First-principles data

[DFT-r2SCAN] theta-aluminum(III) oxide, N(O)–Ga(Al), lowest formation energy configuration for each q (remark: not checked against measurements): relaxation volume (charge -1, Fermi level at the valence band top) = 6.0 Å³, relaxation volume (charge -1, Fermi level at the conduction band bottom) = -1.2 Å³, slope of the formation energy with tensile biaxial strain in the (001) plane (charge -1, Fermi level at the valence band top) = -123 meV/%, slope of the formation energy with tensile strain under uniaxial stress along [100] (charge -1, Fermi level at the valence band top) = -41 meV/%
[DFT-r2SCAN] scandium trialuminide [#221], Cu₃Au-type, simple shear on the (110) plane in the [001] direction, other stress components relaxed: true shear stress (at 1.4% shear strain) = 1.22 GPa, true shear stress (at 3.5% shear strain) = 2.96 GPa, true shear stress (at 7% shear strain) = 5.65 GPa, true shear stress (at 10.5% shear strain) = 8.26 GPa, true shear stress (at 14% shear strain) = 10.7 GPa, true shear stress (at 17.5% shear strain) = 12.5 GPa
[harmonic transition-state theory on r2SCAN+rVV10//rev-vdW-DF2] reaction Mo((CH3)3CN)2* → Mo(CH3C(CH2)(CH3)N)((CH3)3CN)* + H* on Si-terminated Mo5Si3(110) (remark: the same calculation in rev-vdW-DF2 missed its lab check on barriers): log10 of the forward rate constant in s⁻¹ (200 °C) = -3.0, log10 of the forward rate constant in s⁻¹ (300 °C) = -0.2, log10 of the forward rate constant in s⁻¹ (400 °C) = 1.7, log10 of the backward rate constant in s⁻¹ (300 °C, per site at unit coverages) = -6.8
[r2SCAN+rVV10 on rev-vdW-DF2 geometries] uncovered (110) surface of SnO2 with the rutile structure, ordered monolayer of the carboxylic acid C13H26O2 (R-COOH → RCOO* + H*, R = dodecyl, H* on a surface anion) (remark: not checked against measurements; sensitive to the slab's thickness; a small difference, which magnifies errors; at one density or more, not every molecule is bonded to the surface; at one density or more, protons moved, so the layer isn't quite the equation's product): reaction energy per added molecule (on going from 3.11 to 4.66 per nm², negative if favourable) = -1.9 eV